When the reactant complex of the gas-phase insertion MoCp2Cl2 + SiH2 → Mo(SiH2Cl)Cp2Cl (multiplicity = 1) is calculated with ωB97X-D3(BJ), the ΔS(298 K, 1 bar) relative to separated reactants is -162.4 J/(mol K) and the Hirshfeld partial charge summed over the first reactant's atoms is 0.35 e. When a Zn(Si) center in zinc-blende Si₀.₅Ge₀.₅ (an ordered alloy, charge -1, spin 1/2, about Cs symmetry, nucleus: Ge with 4 Si at 2.40 to 2.41 Å, 3.89 Å from the atom with the most spin, mean of 2 alike) is calculated with PBEsol on HSE06 geometries (remark: probably depends on the cell's size), the ∫(ρ↑ − ρ↓) dV over the atom's Voronoi cell is 0.023 electrons. We ran optB88-vdW//rev-vdW-DF2 on MoOCl₃* → MoOCl₂* + Cl* on Si-terminated Mo₃Si(110) with 17.7 Si/nm² preadsorbed (lateral cell area: 1.35 nm²) (remark: this method puts whole depositions too far uphill; the surface itself rearranges; an adsorbed state may be short-lived; the search may have missed a lower arrangement of the layer) and found that its ΔE of reaction with adsorbates at infinite separation is -0.36 eV. When gaseous Ni(CO)2(NCMe) (name: (acetonitrile)dicarbonylnickel) is calculated with binary-encounter-Bethe (BEB) theory on G0W0 levels//ωB97X-D3(BJ) (remark: not checked against measurements), the total electron-impact ionization cross section at 70 eV is 16.1 Å², the total electron-impact ionization cross section at 100 eV is 16.6 Å², the total electron-impact ionization cross section at 200 eV is 14.6 Å², the total electron-impact ionization cross section at 500 eV is 9.46 Å² and the total electron-impact ionization cross section at 1000 eV is 6.01 Å². We ran HSE06 on O at an interstitial site near the interface between (112̄0)-oriented 4H-SiC and its SiO₂ overlayer (d = 0.6 Å from interface 1 into a-SiO₂, bonding: 2 Si (q = +2), 2 Si (q = -2)) (remark: one site in one model; its rebonding leaves an atom further out short of a bond; the defect moves or rebonds away from this site; not converged with the cell's size; its depth differs with its charge; this method missed its lab check) and found that its disproportionation energy U_eff for 2 D^q → D^(q+1) + D^(q−1), q = -1 is -0.82 eV. We ran RPBE on one Au adatom on the Rh(111) surface biaxially compressed by 3% (remark: the same calculation in r2SCAN+rVV10 missed its lab check on metal adatoms) and found that its adsorption energy referenced to the isolated gas-phase atom (negative if bound) is -2.377 eV. When the reaction Mg* + en(g) → Mg(en)* (en = ethylenediamine) at a top Mg atom (originally bonded to 5 F) on (110) MgF₂ (A = 1.58 nm² per surface cell) is calculated with RPBE//r2SCAN+rVV10 (remark: not checked against measurements), the ΔE_rxn for the ligand-uptake step is -1.45 eV. We ran PBE0-D3(BJ) on r2SCAN+rVV10 geometries on the reaction Ta-N + CH3OH → Ta-OCH3 + H-N of one molecule with one Ta-N bond in amorphous Ta3N5 (at one 2.04 Å bond picked as typical, with the attacked Ta bonded to 6 N, and the leaving N to 4 Ta at angles of 99°, 112° and 127° to the bond) (remark: a learned potential made the glass) and found that its computed zone-center band gap of the bare supercell before adding the molecule is 2.97 eV. When the etch step (*NH)(*O)2SiF + HF(g) + NH3(g) → (*O)2SiF2···*NH2 + NH3(g) (HF adding across the Si-N back bond, with NH3 as the proton's relay; NH in place of one of the site's O neighbours) on hydroxylated α-cristobalite SiO₂(101) surface with a single-silanol density of 4.9 OH/nm² (A = 1.63 nm² per surface cell) is calculated with RPBE//r2SCAN+rVV10 (remark: not checked against measurements), the reaction energy ΔE = E(separated products) − E(separated reactants) is 0.01 eV, the reaction energy with products still adsorbed, relative to the separated reactants is -0.21 eV and the desorption energy (E_des) of the gas-phase product is 0.22 eV. We ran PBEsol on r2SCAN+rVV10 geometries on perovskite BaTiO3 with 1 Na for Ba and 1 Nb for Ti in 8 formula units (one quasi-random cell, stress-free, space group R3m, pseudocubic axes a ≤ b ≤ c) (remark: not checked against measurements) and found that its mean Born effective charge Z*aa of O is -3.01 e, its average O Born charge Z* parallel to b is -3.01 e and its ⟨Z*cc⟩ of O is -3.01 e. When an O atom (bonded to 4 In; 3.37 Å from the defect) at an O vacancy (charge +2; the missing O was bonded to 3 In; nearest metals In at 2.3 Å, In at 2.4 Å, In at 2.5 Å, Zn at 3.2 Å and In at 3.4 Å) in amorphous In-Ga-Zn oxide (In:Ga:Zn = 2:1:2) is calculated with r2SCAN (remark: such values missed their lab check; a learned potential made the glass; includes a lasting rearrangement of the glass), the ¹⁷O NMR quadrupolar coupling parameter C_Q is -2.17 MHz and the electric field gradient asymmetry parameter is 0.65. When a Zn atom (bonded to 4 O; 3.57 Å from the defect) at an O vacancy (charge 0; the missing O was bonded to 4 Zn; nearest metals Zn at 1.7 Å, Zn at 1.8 Å, Zn at 1.9 Å, Zn at 2.1 Å and Zn at 3.2 Å) in amorphous indium zinc oxide with an atomic In:Zn ratio of 1:5 is calculated with r2SCAN (remark: such values missed their lab check; a learned potential made the glass; it may ionize in a larger cell), the ⁶⁷Zn quadrupolar coupling constant C_Q is -20.4 MHz and the electric field gradient asymmetry parameter is 0.46. When an O atom (neighbours Zn at 1.94 Å (which has 4 O), Zn at 1.95 Å (4 O), Zn at 1.97 Å (4 O), Zn at 2.09 Å (4 O); 2.63 Å from the defect) at interstitial H (charge -1; as H on metal; nearest metals Zn at 1.8 Å, Zn at 1.8 Å, Zn at 2.6 Å, Zn at 2.8 Å and Zn at 2.8 Å) in amorphous gallium zinc oxide with an atomic Ga:Zn ratio of 1:5 is calculated with HSE06 ΔSCF on r2SCAN geometries (remark: not checked against measurements; a learned potential made the glass; usually not the lowest form at this charge; without the cell's charged background, about 0.2 eV higher per unit of positive charge), the EB(O 1s) − ⟨EB(O 1s, defect-free film)⟩ is -0.84 eV. We ran HISS on V_O close to an interface of Si(001)/SiO₂/Al-doped HfO₂ (0.8 Å into the amorphous SiO2 from interface 2, the first interface of SiO2 with HfO2, total charge 0, reaction: Si-Si + H2 → Si-H + H-Si) (remark: one path at one site in one model; an end point may not be fully relaxed; may include a change elsewhere in the stack; the path dips below its end; not checked against measurements) and found that its reaction energy is -0.30 eV. We ran HSE06 on interstitial O atom in the vicinity of the a-HfO₂/a-In₂O₃ interface (a-In₂O₃ side, 2.3 Å from interface 2, nearest neighbors 1 In and 1 O (q = +2), 3 In (q = -2)) (remark: one site in one model; a metastable level; the glass itself may hold the carrier; the defect moves or rebonds away from this site; not converged with the cell's size; its depth differs with its charge; this method missed its lab check) and found that its thermodynamic transition level ε(-1/-2) relative to the valence band maximum of amorphous In₂O₃ is 1.72 eV, its thermodynamic transition level (-1/-2), energy below the conduction band minimum of amorphous In₂O₃ is 0.32 eV, its thermodynamic transition level ε(-1/-2) relative to the valence band maximum of amorphous HfO₂ is 1.76 eV and its thermodynamic transition level (-1/-2), energy below the conduction band minimum of amorphous HfO₂ is 3.80 eV. We ran ωB97M-V//ωB97X-D3(BJ) on the reactant complex of the gas-phase ligand exchange TaBr5 + SiH2I2 → TaBr4I + SiH2BrI (singlet) (remark: not checked against measurements) and found that its relative enthalpy at 298 K (vs. separated reactants) is -19.6 kJ/mol. We ran HSE06 on r2SCAN+rVV10 geometries on tetragonal (P42/nmc) ZrO2 with Ba on 3.12% of the cation sites and Mo on 3.12% of the cation sites (stress-free, one quasi-random Zr30BaMoO64 cell) (remark: not checked against measurements) and found that its HOMO energy relative to the polar Pca2_1 phase, anion-aligned is -0.19 eV and its conduction-band offset relative to the polar Pca21 phase (anion-aligned) is 0.45 eV. When Cr at the Ir/TiN coincidence phase boundary with (111) planes facing each other and Ti-terminated TiN (most energetically favourable site, 1 impurity atom per 1.02 nm², cell matching 16:13, misorientation 13.9°, strain on TiN 0.8%/0.8%) is calculated with r2SCAN (remark: an idealized interface, with no sites tried inside the TiN), the smallest Cr-Ir spacing around the Cr solute is 2.67 Å, the Q_Bader(Cr solute) is 1.13 e, the magnetic moment of the Cr solute (Hirshfeld) is 2.35 μB and the atomic volume of the Cr solute (Voronoi) is 14.1 Å³. We ran LAK on r2SCAN geometries on a Zn atom (neighbours O at 1.99, 2.07, 2.11 and 2.49 Å; H at 1.72 Å; nearest metal Ga at 2.93 Å; 1.72 Å from the defect) at an O vacancy holding two H (charge +2; as one H on metal and a hydroxyl; the missing O was bonded to 1 In, 1 Ga and 1 Zn; nearest metals Ga at 2.1 Å, Zn at 2.2 Å, In at 2.7 Å, Ga at 2.8 Å and Zn at 3.1 Å) in amorphous In-Ga-Zn-O (In:Ga:Zn = 1:4:1) (remark: such values missed their lab check; a learned potential made the glass) and found that its ⁶⁷Zn quadrupolar coupling constant C_Q is 21.4 MHz and its electric field gradient asymmetry parameter is 0.79. We ran r2SCAN+rVV10 on the band of the symmetric Si-C stretch of CH3 bonded to Si (one mode per cell) at the reacting site after the step Ge-H* + SiMe3(NMe2) → Ge-SiMe3* + HNMe2 on Ge(111), with one H on each top Ge atom (1.2 nm² cell) (remark: the product may have lower forms) and found that its mean internuclear distance r of the bonds taking part in the stretch is 1.869 Å and its interatomic force constant along the bond axis, from the Cartesian Hessian is 14.4 eV/Å². When Ta on the Al site at the Σ3 (111)[11̄0] symmetric tilt grain boundary of CsCl-type RuAl (solute coverage 1.62 atoms/nm²) is calculated with r2SCAN (remark: not checked against measurements; the solute's site lies off the boundary plane), the E_seg at the most stable site vs. the same site type in bulk RuAl (negative if bound) is 0.62 eV. When a vacancy of C next to a vacancy of C in C [Fd-3m] (charge -1, spin 1/2, about Cs symmetry, nucleus: C with 3 C at 1.50 Å, with the most spin, mean of 2 alike) is calculated with HSE06 (remark: may be spin-contaminated), the ¹³C hyperfine A-tensor eigenvalue closest to zero is 224 MHz, the intermediate-magnitude principal value of the ¹³C hyperfine tensor is 225 MHz, the largest-magnitude principal value of the ¹³C hyperfine tensor is 385 MHz and the core contribution to A_iso(¹³C) is -59.2 MHz. When a Ge dangling bond (backed by two Si and one Ge) with added OH near the interface of SiO2 on relaxed Si0.5Ge0.5(001) (0.9 Å into the Si0.5Ge0.5 from interface 1) is calculated with r2SCAN (remark: one site in one model; one charge is only metastable; a lower structure may be missing; the passivant also bonds to other atoms; a lower electronic state wasn't relaxed; its rebonding leaves an atom further out short of a bond; the same calculation in HSE06 missed its lab check), the +2/+1 CTL relative to the Si₀.₅Ge₀.₅ VBM is -0.27 eV and the +2/0 CTL relative to the Si₀.₅Ge₀.₅ VBM is -0.48 eV. When the Si(OSiH₃)(OH)₂-OSiH₃ cluster model of SiO₂ at the second transition state of silicon–oxygen bond scission by HF₂⁻ in aqueous medium (6 further explicit waters, etchant at 1 mol/L, associative path; at this point: H transfer) is calculated with B3LYP-D4/C-PCM, the r(Si–O_leaving) is 1.880 Å and the absolute value of the imaginary frequency is 74 1/cm. When Al(C₂H₅)₃F* → Al(C₂H₅)₂F* + C₂H₅* on D0₂₃ ZrAl₃(110) (Al-terminated) is calculated with harmonic transition-state theory on optB88-vdW//rev-vdW-DF2 (remark: the same calculation in rev-vdW-DF2 missed its lab check on barriers), the base-10 logarithm of the forward reaction rate constant in s⁻¹ at 200 °C is 7.4, the base-10 logarithm of the forward reaction rate constant in s⁻¹ at 300 °C is 8.5, the base-10 logarithm of the forward reaction rate constant in s⁻¹ at 400 °C is 9.2 and the log10(k_rev/s⁻¹) at 300 °C, per site at unit coverages is 6.2. We ran r2SCAN+rVV10 on the band of the skeletal bend at CH bonded to two C and Ir (the 3rd highest in wavenumber of 4 such; one mode per cell) at the reacting site after the step RuCp2 → Ru(C5H5)* + C5H5* on Ir(111), with a quarter layer of O in fcc hollows (2×2) (1.0 nm² cell) (remark: not checked against measurements; the product may have lower forms) and found that its out-of-plane IR intensity per cell is 0.0 km/mol. We ran HSE06 on Ca on Zr's site next to a vacancy of O in monoclinic ZrO2 [P21/c] (charge -1, spin 1/2, on the O site with 3 Zr at a mean 2.09 Å, about C1 symmetry, nucleus: Zr with 6 O at 2.05 to 2.27 Å, 3.48 Å from the atom with the most spin) (remark: not checked against measurements) and found that its quadrupolar coupling constant of ⁹¹Zr is -45.8 MHz and its asymmetry parameter η is 0.68. When the Si₃H₈* → SiH₃SiHSiH₃* + H* step on NiSi(111) with Ni/Si termination and a dmap precoverage of 1.9 nm⁻² (1.54 nm² cell, dmap: 1-dimethylamino-2-propoxide) is calculated with RPBE//rev-vdW-DF2 (remark: not checked against measurements; an adsorbed state may be short-lived; it may split as it lands; the layer rearranges into a lower form than its reference; the layer has a lower arrangement that the search missed), the ΔE of reaction with adsorbates at infinite separation is -0.65 eV. When interstitial V in amorphous Si₃N₄ (Fermi level at the middle of the band gap) is calculated with HSE06 on r2SCAN geometries (remark: not checked against measurements; a learned potential made the glass; no lower charge was tried; the guest binds to a flaw of the glass in some cells), the thermodynamically stable charge state is 0.00 e. When *SiFI₂ → *SiFI + *I on the Si/Ti-terminated Ti₅Si₃(0001) facet is calculated with r2SCAN+rVV10//rev-vdW-DF2 (remark: the same calculation in rev-vdW-DF2 missed its lab check; run without spin, with rev-vdW-DF2's change with spin added; the program warned about an electronic state; the barrier may be far too high, as the path may not begin at the reactant's lowest pose), the energy barrier for the surface reaction from the adsorbed initial state is 0.69 eV. When an O atom (bonded to 2 Ga and 1 Zn at 1.81 to 2.09 Å) in amorphous Ga-Zn oxide (Ga:Zn = 1:1) (defect-free, quenched sample 4) is calculated with r2SCAN (remark: such values missed their lab check; a learned potential made the glass; the sign means little, as η is near 1), the ¹⁷O NMR quadrupolar coupling parameter C_Q is -4.41 MHz and the electric field gradient asymmetry parameter is 0.94. When an N atom (bonded to C and Mo) of intact adsorbed Mo(NtBu)2(NMe2)2 on Ru(0001), with a quarter layer of O in hcp hollows (2×2) (coverage 0.57 per nm²) is calculated with PBEsol ΔSCF on r2SCAN+rVV10 geometries (remark: not checked against measurements), the core-level N 1s binding-energy shift (relative to N bonded to C and Mo in gaseous Mo(NtBu)2(NMe2)2, after adding the adsorbate-free surface's work function) is 0.39 eV.